Formula  Space group  Case  Functional  Remark  Result
Co₂Ni₃Si₁₀  Immm, #71  ε_biax = +1% in the (001) plane  PBEsol  -  lattice parameter a 3.815 angstrom; lattice parameter b 5.389 angstrom; cell parameter along the c axis 18.76 angstrom; crystal density 4.950 g/cm^3; mean nearest-neighbour distance 2.293 angstrom; shortest Ni–neighbor distance in the first coordination shell 2.304 angstrom
TiNb₂Mo₃Co₇  R3m, #160  -  r2SCAN  doubtful  enthalpy of formation -0.1 eV/atom